Simulation summary

CuInO5As (#62) by r²SCAN+rVV10 -> average volume per atom 12.6 Å³ per atom
Cu3NaO4 (#223) by r²SCAN+U -> average volume per atom 10.0 Å³ per atom
ScGe3 (#65) by DFT-r2SCAN -> average volume per atom 18.5 Å³ per atom
TiFeAsSe2 (#12) by r²SCAN+rVV10 -> average volume per atom 18.8 Å³ per atom
TaTi3C4 (#123) by DFT-r2SCAN -> average volume per atom 10.4 Å³ per atom
In3Co3P4 (#229) by r²SCAN+rVV10 -> average volume per atom 14.9 Å³ per atom
RuCaSiSe5 (#29) by DFT-r2SCAN -> average volume per atom 23.7 Å³ per atom
Pb2TiO4 (P42/mbc) by r²SCAN+rVV10 -> average volume per atom 15.9 Å³ per atom